At the EV93 level, Pb5HgSe3Te3 (P3m1) shows a CBM effective mass of 0.22 m₀.